amorphous InGaZnO4 generated with a cooling rate of 3 K/ps, Zn atom (with a share of the trapped electrons; neighbours O at 2.07, 2.12 and 2.16 Å; nearest metal Ga at 2.61 Å; 1.68 Å from the defect) at an O vacancy holding one H (charge -1; as H on metal; the missing O was bonded to 2 Ga and 1 Zn; nearest metals Ga at 1.6 Å, Zn at 1.7 Å, Ga at 2.1 Å, Ga at 3.1 Å and Zn at 3.5 Å)
functional: HSE06 on r2SCAN geometries
remark: such values missed their lab check; a learned potential made the glass; it may ionize in a larger cell; metals trap two of the electrons, and in HSE06 such forms are almost never as stable as charge +1; the sign means little, as η is near 1
⁶⁷Zn NQCC (C_Q): -17.1 MHz
electric-field-gradient (EFG) asymmetry η: 0.88